First-principles data

PET-OMAD-S (machine-learned potential) gives a (1 1 0)-oriented surface of Heusler Cu₂GaSc (thickness t = 10.8 Å) a surface energy γ of 1.44 J/m².
rev-vdW-DF2 predicts that the (001) surface of Ni8Sn2Sb (Immm) (16.4 Å film) has an average DOS within approximately ±0.2 eV of the Fermi level of 0.738 states/eV per atom.
HSE06 gives a neutral Ga vacancy in Ga2SSe2 (Imm2) (45-atom cell) (remark: doubtful) a calculated largest eigenvalue gap in the neighborhood of the Fermi level of 1.073 eV.
r²SCAN predicts that a (1 0 1)-oriented surface of Mo₂NbW₃ (No. 123) (thickness t = 12.0 Å) has a surface energy γ of 3.61 J/m².